Computed values

pyrite-type CdSe2 (space group Pa-3) | HSEsol | theoretical energy gap 1.42 eV